First-principles data

compound, symmetry, method, remark, result
Li2MnN2H2, Ibam, r2SCAN+rVV10, -, density 2.77 g/cc; formation energy ΔE_cp relative to the most competing phases 43 meV per atom; cohesion energy 3.57 eV per atom
PbAc2MnO6, Fm-3m, r2SCAN+U, -, density 9.30 g/cc; formation energy ΔE_cp relative to the most competing phases 238 meV per atom; density of states at the Fermi level 0.05 per eV per atom
RbUO3Cl, P2_1/m, r2SCAN meta-GGA, -, density 5.30 g/cc; formation energy ΔE_cp relative to the most competing phases -37 meV per atom; cohesion energy 5.60 eV per atom
Ra2PaSbO6, R-3, r2SCAN meta-GGA, -, ΔE_f -2.87 eV per atom
YNpCN, P4/nmm, r2SCAN meta-GGA, -, calculated electronic band gap 0.00 eV
BeB2S4, P4_2/m, HSE06 hybrid DFT, -, calculated electronic band gap 3.73 eV
Ta6Ni5B4, Imm2, DFT (PBE), -, ΔE_f -0.55 eV per atom
Mn3Pt2Te6I2, P-3m1, r2SCAN+rVV10, the magnetic order is undecided, magnetic moment per atom 0.38 Bohr magnetons per atom
Ge2Sb2Te3Se2, P-3m1, r2SCAN+D4, -, calculated electronic band gap 0.59 eV
LiPd2Al, Fm-3m, r2SCAN meta-GGA, -, V/N 13.4 A^3/atom
lanthanum orthoantimonate, C2/c, r2SCAN meta-GGA, -, V/N 14.0 A^3/atom
CaAl2Se4, I-4, r2SCAN+rVV10, -, ΔE_f -1.35 eV per atom